crystal & symmetry & case & functional & remark & result \\
\hline
Ru2Pt & C2/m & (110) surface, 7.8 Å film & r2SCAN meta-GGA & doubtful: it includes the strain energy of another functional's geometry & surface energy 2.90 J/m² \\
fcc La & - & Y(La) defect, 1 in 27 & r2SCAN meta-GGA & doubtful: the cells may differ in a second way, such as a distortion that only some of them made, so their differences needn't come from the stated change & lattice constant a 5.280 Å; mean distance from the doped site to its 12 nearest neighbours 3.790 Å; change in volume per atom 0.295 % \\
W2S3Te & #156 & Va(Te)× defect, 24-atom cell & HSE06@PBE & - & computed widest gap near the Fermi level 0.998 eV; computed gap between filled and empty levels 0.998 eV \\
Na3In2CoO6 & C2/m & (010) surface, 4.7 Å film & GGA-PBEsol & - & computed smallest direct gap 0.398 eV \\